Computed values

Crystal & Functional & Remark & Minimum energy thermochemically required for the reaction at 0 K [eV] \\
\hline
the gas-phase dissociative ionization e⁻ + Zr(NH2)3(NMe2) → Zr(NH2)2(NMe2)⁺ + NH2 + 2 e⁻ & ωB97M-V//ωB97X-D3(BJ) & not checked against measurements & 9.76 \\
appearance of Cl⁺ from gaseous MnO₃Cl under electron impact (co-products: MnO₃ + 2 e⁻) & ωB97M-V//ωB97X-D3(BJ) & not checked against measurements; unsure, as CCSD(T) disagrees; the double hybrid and the other functionals disagree & 15.10 \\
gas-phase dissociative electron attachment e⁻ + GeMe2Cl2 → GeMeCl2 + CH3⁻ & CCSD(T)//ωB97X-D3(BJ) & not checked against measurements & 3.39 \\
the gas-phase dissociative electron attachment e⁻ + ZnMe2(SMe2) → ZnMe(SMe2)⁻ (as loosely held pieces) + CH3 & ωB97M-V//ωB97X-D3(BJ) & not checked against measurements & 2.35 \\